Computed values

* Sr2PtSn2 [C2/m]: DFT (r2SCAN) colour CIELAB (L*) 71, colour CIELAB (a*) 0.00, colour CIELAB (b*) -3, colour CIELAB (C*) 3
* Tl2CaHgF6 [P-1]: DFT (r2SCAN) energy above hull 43 meV/atom, cohesive energy 3.69 eV/atom, density 7.17 g/cm³, formation energy with spin-orbit coupling -2.447 eV/atom
* ThIn [Pbcm]: DFT (r2SCAN) absorption of a small sphere in water (400 to 700 nm) 16 μm²/μm³, absorption of a small sphere in water (700 to 1350 nm) 3.9 μm²/μm³
* PdCu5 [Amm2]: DFT (r2SCAN) resistivity times mean free path along worst axis 9.65 ×10⁻¹⁶ Ω m²
* BaBi(SeO3)2Cl [Cmc2_1]: DFT (r2SCAN) electron density of states mass 4.0 m_e, effective density of conduction states at 300 K 2e+20 per cm³, distance to the next conduction band 0.00 eV, hole mass 11 m_e, hole density of states mass 13 m_e, effective density of valence states at 300 K 1.2e+21 per cm³
* C15H16N2O3S [P-1]: r2SCAN+rVV10 nearest neighbours (H–N) 1.02 Å, nearest neighbours (C–H) 1.08 Å, nearest neighbours (C–O) 1.23 Å, nearest neighbours (C–C) 1.38 Å, nearest neighbours (O–S) 1.44 Å
* Fe4O3F5 [Imm2]: r2SCAN+U net magnetic moment 0.08 μB/atom
* ZnTiSiO5 [Cc]: DFT (r2SCAN) field gradient Vzz (Zn) 9.72 ×10²¹ V/m², field gradient's asymmetry (Zn) 0.76, quadrupole coupling size (Zn) 28.7 MHz, highest NQR line (Zn) 7.89 MHz, field gradient Vzz (Ti) -2.34 ×10²¹ V/m², field gradient's asymmetry (Ti) 0.47